formula	symmetry	functional	volume [Å³ per atom]
Mn5Co2Ni5	C2/m	PET-OMat-S (machine-learned potential)	11.2